Computed values

r²SCAN+U predicts that Gd₇Cu₁₆TiO₃₂ (P1) has a density of 7.26 g/cm³ and an energy above competing phases of 29 meV/atom.
r²SCAN+rVV10 predicts that Ba₄Hf₃O₈(O₂)₂ (C2/m) has a density of 7.48 g/cm³, an energy above competing phases of 72 meV/atom and a cohesive energy of 6.54 eV/atom.
r²SCAN+U gives NiMnFeSb₂(PO₄)₆ (P1) a density of 3.75 g/cm³.
DFT (r2SCAN) gives LiSc₈(NH)(NH₂)₃F₂₀ (P1) a density of 2.83 g/cm³, an energy above competing phases of 28 meV/atom and a cohesive energy of 5.26 eV/atom.
DFT (r2SCAN) predicts that Sr4Ca3Pd17 (P-43m) has a density of 8.24 g/cm³, an energy above competing phases of 20 meV/atom, a cohesive energy of 4.07 eV/atom and a states at Fermi level of 0.44 per eV per atom.
r²SCAN+rVV10 predicts that HgPtS2 (P21/c) has a density of 9.28 g/cm³, an energy above competing phases of 24 meV/atom and a cohesive energy of 3.62 eV/atom.
r²SCAN+U gives NiHf₁₁O₂₄ (P1̄) a density of 9.76 g/cm³ and an energy above competing phases of 58 meV/atom.
r²SCAN+rVV10 predicts that SbS2 (C2/m) has a density of 4.29 g/cm³, an energy above competing phases of 6 meV/atom and a cohesive energy of 3.22 eV/atom.
DFT (r2SCAN) gives KNa₃GeNb₂TeO₁₂ (R3) a density of 4.37 g/cm³, an energy above competing phases of 38 meV/atom and a cohesive energy of 5.04 eV/atom.
DFT (r2SCAN) predicts that Sn₉Sb₆OSe₂ (P31m) has a density of 5.69 g/cm³, an energy above competing phases of 131 meV/atom and a cohesive energy of 3.06 eV/atom.
DFT (r2SCAN) predicts that Ni₈O₇ (P3̄m1) has a density of 6.95 g/cm³, an energy above competing phases of 61 meV/atom and a cohesive energy of 4.82 eV/atom.
DFT (r2SCAN) predicts that W₂NiB₂ (Immm) has a density of 14.54 g/cm³, an energy above competing phases of -36 meV/atom, a cohesive energy of 7.05 eV/atom and a states at Fermi level of 0.29 per eV per atom.